Calculated properties

| compound | symmetry | case | functional | remark | result |
|---|---|---|---|---|---|
| α-aluminum(III) oxide | R-3c, No. 167 | interstitial aluminum, net spin 0 μB at charge +3 and 1 μB at charge +2 | HSE | one charge is never the lowest (negative U); from an extrapolated curve; such values missed their lab check | lattice relaxation energy in charge state +2, starting from the relaxed structure of charge state +3 2.38 eV; Huang–Rhys factor S for relaxation in charge state +2 from the geometry of charge state +3 39 |
| an O vacancy near the interface of amorphous La2O3 on amorphous SiO2 | - | 3.1 Å into the amorphous La2O3 from interface 1, at a site bonded to 4 La | HSE | one site in one model; this method missed its lab check | isotropic part of the 139La hyperfine tensor at the atom with the largest spin, charge state +1 624.5 MHz |
| monoclinic zirconium(IV) oxide | P2_1/c, No. 14 | substitutional germanium on the zirconium site complexed with substitutional scandium on the zirconium site, charge 0, spin 1/2, about C1 symmetry, nucleus: Zr with 7 O at 2.08 to 2.22 Å, 3.17 Å from the atom with the most spin | DD-PBE0 on HSE06 geometries | a lower, rearranged state exists; the isotropic part is numerically unsure by about 3 MHz; the isotropic part lacks core polarization | ⁹¹Zr isotropic hyperfine coupling constant 4.92 MHz |
| diamond cubic elemental silicon | - | substitutional boron atom complexed with a nickel interstitial defect, charge 0, spin 1/2, about Cs symmetry, nucleus: Si with 4 Si at 2.36 to 2.44 Å and 1 Ni at 2.44 Å, 2.44 Å from the atom with the most spin, mean of 2 alike | DD-PBE0 on HSE06 geometries | another electronic state than HSE06's | integrated spin magnetization in the atom's Voronoi volume 0.032 electrons |